Calculated properties

- bare m-HfO2(001) + 5.7 HBr(ads)/nm² in a rearranged geometry, 1.05 nm² surface cell: r2SCAN+rVV10 (remark: a rebuilt layer, which a real surface needn't reach; from a provisional projection) avg. ICOHP (Hf–O back bonds, intact), before modification, surface Hf binding 1 added Br -5.39 eV, mean ICOHP per intact Hf–O back bond in the modified surface, surface Hf carrying 1 added Br -4.81 eV
- initially bare amorphous InGaZnO4 surface after substitution of 2 Br for each of 6.0 O atoms per nm², 1.16 nm² surface cell: r2SCAN+rVV10 (remark: a rebuilt layer, which a real surface needn't reach; from a provisional projection; one patch of a glass that a learned potential made) mean Zn–O back-bond ICOHP on the unmodified surface (bonds that stay intact, surface Zn later lifted and bonded to 2 added Br) -2.79 eV, average ICOHP(Zn–O) after modification over the back bonds that remain intact for a lifted surface Zn bound to 2 added Br -1.81 eV
- structurally rearranged OH-functionalized amorphous Al2O3 surface following OH-to-Cl ligand exchange at 3.6 nm⁻², 1.11 nm² surface cell: r2SCAN+rVV10 (remark: a rebuilt layer, which a real surface needn't reach; from a provisional projection; one patch of a glass that a learned potential made) avg. ICOHP (Al–O back bonds, intact), before modification, surface Al binding 1 added Cl -5.55 eV, mean ICOHP per intact Al–O back bond in the modified surface, surface Al carrying 1 added Cl -5.04 eV